Calculated properties

An ordered monolayer of the aminosilane C16H37NSi (O-H* + R-SiMe2(NMe2) → O-SiMe2R* + HNMe2, R = dodecyl) on hydroxylated wurtzite ZnO(0001), with 5.6 bridging OH per nm² (2.22 molecules/nm², 2 per cell) was studied in rev-vdW-DF2 (remark: this kind of calculation missed its lab check; the polar slab has an unscreened field; such tilts were far too large), where its mean θ_tilt (tail axis to surface normal) equals 62.5 degrees. Within rev-vdW-DF2, an ordered monolayer of the phosphonic acid C18H39O3P (R-PO(OH)2 → RPO3H* + H*, R = octadecyl, H* on a surface anion) on clean monoclinic ZrO2(001) (2.48 molecules/nm², 2 per cell) (remark: this kind of calculation missed its lab check; such tilts were far too large; protons moved, so the layer isn't quite the equation's product; includes a rearrangement of the surface) is found to have a mean θ_tilt (tail axis to surface normal) of 65 degrees. Within rev-vdW-DF2, an ordered monolayer of the phosphonic acid C11H26NO3P (R-PO(OH)2 → RPO3H* + ½ H2, R = 11-aminoundecyl) on bare Cu(100) substrate (5.26 molecules/nm², 2 per cell) (remark: this kind of calculation missed its lab check; such tilts were far too large; a proton has passed between the heads, so the equation gives their average form) is found to have a mean θ_tilt (tail axis to surface normal) of 24 degrees.